{"formula": "monoclinic Na2PbPuSe4", "sg": "P2/m", "xc": "HSE06", "calculated band gap [eV]": 0.7}
{"formula": "Sr4CoTaO8", "sg": "Cmmm", "xc": "HSE06", "calculated band gap [eV]": 3.8}
{"formula": "monoclinic Rb6AuI2Br3", "sg": "C2/m", "xc": "r²SCAN+rVV10", "calculated band gap [eV]": 3.7}
{"formula": "trigonal ordered CsCeTe0.5S1.5", "sg": "P3m1", "xc": "HSE06", "calculated band gap [eV]": 2.0}